First-principles data

| Compound | Symmetry | Theory | Average volume per atom [Å3/atom] |
|---|---|---|---|
| orthorhombic TaW7H | Pmm2 | DFT (r2SCAN) | 14.6 |